At the r2SCANh level, substitutional gallium on the hafnium site in cubic ordered Ti₀.₅Hf₀.₅O₂ (space group #216) (1 in 4) (remark: doubtful) shows a M_tot per cell of 1 Bohr magnetons.
According to GGA-PBE, substitutional lutetium on the barium site in orthorhombic Zr₂PbBaO₆ (space group #25) (1 in 4) (remark: doubtful) has a M_tot per cell of 0.554 Bohr magnetons and a largest atomic spin magnetic moment of 0.067 Bohr magnetons.
According to DFT-LDA, substitutional chlorine on the sulfur site (site 1 of 3) in triclinic SnGeS₃Se (space group #1) (1 in 18) has a M_tot per cell of 1 Bohr magnetons and a largest atomic spin magnetic moment of 0.383 Bohr magnetons.
At the r²SCAN level, a neutral vacant silicon site in tetragonal HfSiO₄ (space group #141) (36-atom cell) shows a M_tot per cell of 4 Bohr magnetons and a largest atomic spin magnetic moment of 0.828 Bohr magnetons.
At the r²SCAN level, substitutional zinc on the nickel site (next to 12 Ni) in cubic Ni₇Cu (space group #225) (1 in 28) (remark: doubtful) shows a M_tot per cell of 17.86 Bohr magnetons.
According to GGA-PBE, a neutral Na vacancy (site 1 of 4) in Na6Cl5I (space group Cmmm) (24-atom cell) has a M_tot per cell of 1 Bohr magnetons and a largest atomic spin magnetic moment of 0.210 Bohr magnetons.
At the GGA-PBE level, a neutral silver-on-arsenic antisite defect (4-fold site) in trigonal ZnAgCeAs₂ (space group #156) (30-atom cell) (remark: doubtful: the moment doesn't fit the electron count, so bands are partly filled on this k-mesh) shows a M_tot per cell of 6.143 Bohr magnetons and a largest atomic spin magnetic moment of 0.903 Bohr magnetons.
According to r²SCAN, a neutral vacant silicon site (site 2 of 3) in trigonal ordered Sn₀.₂₅Si₀.₇₅C (space group #156) (under -1.5% of biaxial strain in the (0001) plane (on the ordered crystal's own axes), 32-atom cell) has a M_tot per cell of 0.062 Bohr magnetons and a largest atomic spin magnetic moment of 0.011 Bohr magnetons.
At the GGA-PBE level, substitutional nitrogen on the oxygen site (site 4 of 5) in rhombohedral ordered Mg₀.₄Zn₀.₆O (space group #160) (20% N) (remark: doubtful) shows a M_tot per cell of 0.177 Bohr magnetons and a largest atomic spin magnetic moment of 0.083 Bohr magnetons.
According to mBJ, a neutral B vacancy (site 4 of 4) in B6N5P (space group R3) (48-atom cell) has a M_tot per cell of 3 Bohr magnetons and a largest atomic spin magnetic moment of 0.482 Bohr magnetons.
According to GGA-PBE, a neutral vacant oxygen site (next to 2 Ta) in tetragonal NbTaK₂O₆ (space group #123) (30-atom cell) (remark: doubtful: the moment doesn't fit the electron count, so bands are partly filled on this k-mesh) has a M_tot per cell of 0.822 Bohr magnetons and a largest atomic spin magnetic moment of 0.081 Bohr magnetons.
According to GGA-PBEsol, Ga substituting for Si in Hf2SnSiO8 (space group I-4m2) (1 in 4) has a M_tot per cell of 0.939 Bohr magnetons and a largest atomic spin magnetic moment of 0.101 Bohr magnetons.
According to GGA-PBE, substitutional germanium on the nitrogen site in trigonal Al₃NP₂ (space group #156) (1 in 4) has a M_tot per cell of 0.917 Bohr magnetons and a largest atomic spin magnetic moment of 0.210 Bohr magnetons.
According to GGA-PBEsol, Ni substituting for Ag in rock-salt AgCl (space group Fm-3m) (1 in 16) has a M_tot per cell of 1.064 Bohr magnetons and a largest atomic spin magnetic moment of 1.031 Bohr magnetons.
According to HSE03, a neutral antimony-on-gallium antisite defect in tetragonal GaBSb₂ (space group #115) (64-atom cell) (remark: doubtful) has a M_tot per cell of 0.052 Bohr magnetons.
At the PBEsol+D3 level, substitutional gallium on the silicon site (site 6 of 6) in monoclinic SiC (space group #8) (1 in 12) (remark: doubtful) shows a M_tot per cell of 0.374 Bohr magnetons and a largest atomic spin magnetic moment of 0.058 Bohr magnetons.
According to GGA-PBE, a neutral vacant indium site in rhombohedral AlGa₂InO₆ (space group #146) (40-atom cell) has a M_tot per cell of 3 Bohr magnetons and a largest atomic spin magnetic moment of 0.508 Bohr magnetons.
According to DFT-LDA, a neutral vacant aluminum site in rhombohedral NbAlMg₂O₆ (space group #146) (40-atom cell) has a M_tot per cell of 3 Bohr magnetons and a largest atomic spin magnetic moment of 0.326 Bohr magnetons.
At the GGA-PBE level, a neutral vacant zinc site (site 2 of 4) in rhombohedral Zn₄Mg₃O₇ (space group #160) (42-atom cell) shows a M_tot per cell of 1.993 Bohr magnetons and a largest atomic spin magnetic moment of 0.338 Bohr magnetons.
At the PBE+D3(BJ) level, substitutional antimony on the selenium site (site 6 of 6) in trigonal MoW₃S₂Se₆ (space group #156) (5.56% Sb) (remark: doubtful) shows a M_tot per cell of 0.147 Bohr magnetons and a largest atomic spin magnetic moment of 0.021 Bohr magnetons.
According to GGA-PBEsol, Pt substituting for Na in NaHF2 (space group R-3m) (1 in 8) has a M_tot per cell of 1 Bohr magnetons and a largest atomic spin magnetic moment of 0.710 Bohr magnetons.
According to r²SCAN, substitutional antimony on the sulfur site (next to 1 Mg and 3 Zn) in rhombohedral ZnCdMg₂S₄ (space group #160) (1 in 16) (remark: doubtful: the moment doesn't fit the electron count, so bands are partly filled on this k-mesh) has a M_tot per cell of 0.783 Bohr magnetons and a largest atomic spin magnetic moment of 0.210 Bohr magnetons.
At the PBEsol+U level, substitutional chromium on the manganese site (site 2 of 2) in rhombohedral ZnMnSe₂ (space group #160) (25% Cr) shows a M_tot per cell of 19 Bohr magnetons and a largest atomic spin magnetic moment of 4.564 Bohr magnetons.
At the GGA-PBEsol level, a neutral Ni vacancy (site 2 of 2) in KNiPS4 (space group P42/mnm) (28-atom cell) (remark: doubtful: the moment doesn't fit the electron count, so bands are partly filled on this k-mesh) shows a M_tot per cell of 0.663 Bohr magnetons and a largest atomic spin magnetic moment of 0.244 Bohr magnetons.